{"formula": "intermediate in the aqueous cleavage of the In-N bond of [In(OH)3-NH2]⁻ (a cluster model of InN in an alkali) by HCl", "case": "3 further explicit waters, etchant at 1 mol/L, its parts already together, a path on which the metal first binds the new group; at this point: with the bond whole and a new group other than water on the metal", "xc": "ωB97M-V/SMD//B3LYP-D4", "In-N Wiberg bond order (bond to the leaving group)": 0.31, "intrinsic atomic orbital charge on the central In [e]": 1.44, "intrinsic atomic orbital charge on the leaving N [e]": -0.81, "In-Cl Wiberg bond order (new bond)": 0.58}
{"formula": "the third transition state in the aqueous cleavage of the In-N bond of In(OH)2(H2O)-NHIn(OH)2(H2O) (a cluster model of InN) by HF2⁻", "case": "3 further explicit waters, etchant at 1 mol/L, a path on which the metal first binds the new group; at this point: In-N breaks", "xc": "ωB97M-V/SMD//B3LYP-D4", "In-N Wiberg bond order (bond to the leaving group)": 0.11, "intrinsic atomic orbital charge on the central In [e]": 1.60, "intrinsic atomic orbital charge on the leaving N [e]": -1.03}
{"formula": "second transition state in the aqueous cleavage of the In-N bond of [In(OH)3-NH2]⁻ (a cluster model of InN in an alkali) by HF2⁻", "case": "3 further explicit waters, etchant at 1 mol/L, a path on which the metal first binds the new group; at this point: In-F forms", "xc": "ωB97M-V/SMD//B3LYP-D4", "remark": "continuum solvation is poor at so high a charge", "In-N Wiberg bond order (bond to the leaving group)": 0.32, "intrinsic atomic orbital charge on the central In [e]": 1.53, "intrinsic atomic orbital charge on the leaving N [e]": -0.81, "In-F Wiberg bond order (forming bond)": 0.09}
{"formula": "the second transition state in the aqueous cleavage of the In-N bond of In(OH)F(H2O)-NHIn(OH)2(H2O) (a cluster model of InN) by F⁻", "case": "3 further explicit waters, etchant at 1 mol/L, a path on which the metal first binds the new group; at this point: In-N breaks", "xc": "ωB97M-V/SMD//B3LYP-D4", "In-N Wiberg bond order (bond to the leaving group)": 0.11, "intrinsic atomic orbital charge on the central In [e]": 1.61, "intrinsic atomic orbital charge on the leaving N [e]": -1.04}
{"formula": "transition state in the aqueous cleavage of the In-N bond of [In(OH)3-NH2]⁻ (a cluster model of InN in an alkali) by acid hydrolysis with H3O⁺", "case": "3 further explicit waters, etchant at 1 mol/L, hydrolysis; at this point: In-N breaks", "xc": "ωB97M-V/SMD//B3LYP-D4", "In-N Wiberg bond order (bond to the leaving group)": 0.10, "intrinsic atomic orbital charge on the central In [e]": 1.61, "intrinsic atomic orbital charge on the leaving N [e]": -0.84}